Computed values

Zn3PI3 in Pm / derived from HSE06, and from the study of doping limits (r2SCAN+rVV10, against HSE06's band edges) / energy difference between the n-type and p-type doping limits: 1.94 eV